Simulation summary

## Co₂FeSi (cobalt iron silicide) (Fm3̄m, No. 225), (110)-oriented surface, film 6.0 angstroms in thickness
DFT-PBE results
surface energy: 1.95 J/m²

## D019 WCo₃, point defect Bᵢ⁰, supercell of 24 atoms
DFT-r2SCAN results
density of states within about 0.4 eV of the Fermi level: 0.644 states/eV per atom
spin polarisation near the Fermi level: 2.51 %
net spin moment of the cell: 9.029 μB
largest spin moment on one atom: 0.708 μB

## AcH₂ (actinium hydride) (Fm3̄m, No. 225), (111)-oriented surface, film 6.7 angstroms in thickness
DFT-r2SCAN results
calculated band gap: 0.00 eV

## Mg₅SSe₃Te (Imm2, No. 44), (100)-oriented surface, film 4.3 angstroms in thickness
DFT-PBE results
mean distance to the nearest neighbour: 2.492 Å
distance between the film's outermost nuclei: 3.726 Å
shortest distance between two atoms: 2.378 Å

## Al4PAs2Sb (R3m)
SevenNet-0 (machine-learned potential) results
shear modulus (Hill average): 26.34 GPa
Young's modulus (Hill average): 69.64 GPa
elastic constant C11: 107.4 GPa
elastic constant C12: 46.47 GPa
elastic constant C13: 41.23 GPa
elastic constant C33: 114.5 GPa

## HgMgSe₂ (mercury magnesium selenide) (P3m1, No. 156), point defect Au_Mg, sublattice concentration 1/9
WC results
remark: doubtful
net spin moment of the cell: 0.477 μB
largest spin moment on one atom: 0.094 μB

## Rh₂LiAuPb₈ intermetallic (P422, No. 89)
PET-OMAD-S (machine-learned potential) results
formation energy: -0.09 eV per atom

## Ta₂AsP (Pc, No. 7)
optB88-vdW results
volume: 16.9 Å³ per atom

## WP (tungsten phosphide) (P6̄m2, No. 187)
DFT-PBE results
remark: doubtful: it includes the strain energy of another functional's geometry
formation energy: -0.38 eV per atom

## GeSi₅N₈ (Pm, No. 6), point defect Ge_Si⁰ (site 2 of 5), 28-atom supercell, referenced to the pure elements
PET-OMat-S (machine-learned potential) results
formation energy: 2.65 eV

## Ti₂MnCo intermetallic (P4/mmm, No. 123), (110)-oriented surface, film 8.4 angstroms in thickness
DFT-PBE results
net magnetic moment: 0.26 μB per atom

## Zr₃Ge₃N₈ (C2, No. 5), point defect Ga_Ge (site 2 of 2), sublattice concentration 1/6
DFT (LDA) results
net spin moment of the cell: 0.937 μB
largest spin moment on one atom: 0.070 μB

## SnSi7C8 (Cm), neutral Si vacancy (site 5 of 7), 32-atom cell, from the pure elements
DFT-PBEsol results
formation energy: 7.36 eV

## antifluorite Li₂Se (Fm3̄m, No. 225), point defect Cl_Se, sublattice concentration 1/16
r2SCAN+D4 results
substitution energy: 1.51 eV

## Co₃Mn intermetallic (Pm3̄m, No. 221), (111)-oriented surface, film 3.9 angstroms in thickness
DFT-PBEsol results
remark: doubtful
density of states within about 0.2 eV of the Fermi level: 2.154 states/eV per atom

## Na₄CaCS (P6̄m2, No. 187), point defect P_S, sublattice concentration 1/4
DFT-PBEsol results
density of states within about 0.4 eV of the Fermi level: 0.242 states/eV per atom